ordered Rb$_{0.5}$Na$_{0.5}$LiCl$_{3}$ (space group P4/mmm), at 4.5 GPa by vdW-DF2 → V/N 21.7 Å³/atom